SevenNet-0 (machine-learned potential) predicts that Bi<sub>2</sub>Ca<sub>5</sub>O<sub>2</sub> (space group No. 123) has a bulk modulus of 49 GPa.
DFT (PBEsol) predicts that Cu<sub>3</sub>Ru<sub>4</sub>O<sub>12</sub> (space group No. 204) has a bulk modulus of 254 GPa.
As measured, NiTe (P63/mmc) has a bulk modulus of 103 GPa. MACE-MPA-0 (machine-learned potential) predicts that hexagonal nickel(II) telluride has a bulk modulus of 93 GPa.
PET-MAD-S 1.6 (machine-learned potential) predicts that PtTi<sub>2</sub>SiGe (space group No. 26) has a bulk modulus of 146 GPa.
PET-OMat-S (machine-learned potential) gives TiCrSiN (space group No. 160) a bulk modulus of 161 GPa.
EAM (force field) gives Al<sub>9</sub>Ag<sub>2</sub>Cu<sub>4</sub> (space group No. 5) a bulk modulus of 110 GPa.
In experiments on Ni2Si (Pbnm, Pnma), the bulk modulus is 147 GPa (third-order Birch-Murnaghan fit to 75 GPa, X-ray diffraction). r2SCAN meta-GGA predicts that dinickel silicide (space group No. 189) has a bulk modulus of 221 GPa.
r2SCAN meta-GGA gives AlCs<sub>2</sub>H<sub>4</sub>F (space group No. 123) a bulk modulus of 22 GPa.
DFT (PBEsol) gives Ni<sub>3</sub>Cu<sub>2</sub>Ti (space group No. 44) a bulk modulus of 194 GPa.
DFT (PBEsol) gives Li2CaBr4 (space group C2/m) a bulk modulus of 8 GPa.
DFT (PBEsol) gives NaRhSe2 (space group R3m) a bulk modulus of 60 GPa.
DFT (PBEsol) gives Pd<sub>8</sub>Fe<sub>2</sub>Cr (space group No. 12) (remark: not the ground state) a bulk modulus of 185 GPa.
r2SCAN meta-GGA predicts that ScLuGe<sub>2</sub> (space group No. 6) has a bulk modulus of 94 GPa.
DFT (PBEsol) gives PtAl4Ge (space group P4/mmm) a bulk modulus of 104 GPa.
SevenNet-l3i5 (machine-learned potential) predicts that Pd<sub>3</sub>Ta<sub>2</sub> (space group No. 139) has a bulk modulus of 180 GPa.
DFT (PBEsol) predicts that MoHfV<sub>2</sub>O<sub>8</sub> (space group No. 35) has a bulk modulus of 243 GPa.
PET-OMAD-S (machine-learned potential) predicts that Rh<sub>3</sub>Ru (space group No. 139) has a bulk modulus of 288 GPa.
DFT (PBEsol) predicts that ReSrO<sub>3</sub> (space group No. 12) has a bulk modulus of 94 GPa.
MACE-MPA-0 (machine-learned potential) gives Zn<sub>5</sub>SSe<sub>3</sub>Te (space group No. 160) a bulk modulus of 54 GPa.
DFT (PBEsol) gives Pd<sub>7</sub>LaAs<sub>2</sub> (space group No. 139) a bulk modulus of 144 GPa.
MACE-MPA-0 (machine-learned potential) predicts that Pd<sub>6</sub>Ti<sub>2</sub>HfMg<sub>3</sub> (space group No. 65) has a bulk modulus of 85 GPa.
SevenNet-0 (machine-learned potential) predicts that V<sub>2</sub>Ta<sub>2</sub>Si<sub>4</sub>AsP<sub>3</sub> (space group No. 107) has a bulk modulus of 166 GPa.
EAM (force field) predicts that Ni<sub>10</sub>PtPdFe<sub>4</sub> (space group No. 10) has a bulk modulus of 162 GPa.
MACE-MPA-0 (machine-learned potential) gives Rb2FeH4 (space group I4/mmm) a bulk modulus of 16 GPa.